{"formula": "Ge4S7Se", "sg": "R3m", "xc": "r2SCAN meta-GGA", "calculated Eg [eV]": 0.34}
{"formula": "CuWSe4", "sg": "P-1", "xc": "r2SCAN meta-GGA", "calculated Eg [eV]": 0.00}
{"formula": "Ba2TiSnO6", "sg": "P4/mmm", "xc": "rigid-ion Morse (force field)", "polycrystalline shear modulus in the Voigt-Reuss-Hill approximation [GPa]": 91.55, "Hill-averaged Young's modulus [GPa]": 230.1, "elastic stiffness c11 [GPa]": 246.7, "elastic stiffness c12 [GPa]": 109.7, "elastic stiffness c13 [GPa]": 113.5, "elastic stiffness c33 [GPa]": 253.2}
{"formula": "wurtzite AlN", "sg": "P63mc", "case": "+1% biaxial strain in the (0001) plane", "xc": "DFT (PBE)", "calculated minimum direct band gap [eV]": 3.809, "expt.": "unstrained AlN (wurtzite, P63mc): band gap = 6.2 eV (298 K)"}
{"formula": "CoCO3", "sg": "R-3c", "xc": "B3LYP", "total magnetic moment per atom [μB per atom]": 0.00}
{"formula": "WPtSe4", "sg": "P2/m", "xc": "DFT (PBEsol)", "N(E) within ~0.2 eV of EF [states/eV per atom]": 0.553}
{"formula": "In2B2PSb3", "sg": "P3m1", "xc": "PET-OMAD-S (machine-learned potential)", "atomic volume [Å^3/atom]": 23.1}
{"formula": "Mo6NiSe8", "sg": "R-3", "xc": "MACE-MPA-0 (machine-learned potential)", "lowest q = 0 optical phonon frequency ν_opt (minus sign if imaginary) [1/cm]": -100.2}